Computed values

a free-standing (101) film of 6 cation layers cut from tetragonal (P42/nmc) ZrO2, indexed on a 3.6 × 3.6 × 5.2 Å cell, with 2 H2O taken up on each face, doped with 1 Al for Zr and 1 interstitial H per 45 Å² cell, dopants in the outermost cation layer; one-shot HSE06 on r2SCAN+rVV10 orbitals and geometries (remark: the same calculation in r2SCAN+rVV10 missed its lab check; the doped film is only metastable with the dopants in the middle); segregation energy from the film's middle (negative if favorable): -1.485 eV per Al
a free-standing (10-10) film of 6 cation layers cut from wurtzite (P63mc) GaN, 2×1 cell, bare, doped with 1 Al for Ga per 33 Å² cell, dopants in the outermost cation layer; r2SCAN+rVV10 (remark: this method missed its lab check); segregation energy from the film's middle (negative if favorable): -0.105 eV per Al